Computed values

When Ni4WTi (100) (C2/m, No. 12) (3.9-Å-thick slab) is calculated with WC, the electronic density of states near the Fermi level (within about 0.2 eV) is 1.377 states/eV per atom.
When Al2PdAg (110) (Fm-3m, No. 225) (11.1-Å-thick slab) is calculated with DFT-LDA, the electronic density of states near the Fermi level (within about 0.2 eV) is 0.282 states/eV per atom.
We ran DFT (PBEsol) on fluorite-type LuH2 (110) (Fm-3m, No. 225) (5.3-Å-thick slab) and found that its electronic density of states near the Fermi level (within about 0.2 eV) is 0.306 states/eV per atom.
We ran DFT (PBE) on TlSbPBr (R3m, No. 160) and found that its electronic density of states near the Fermi level (within about 0.2 eV) is 0.117 states/eV per atom.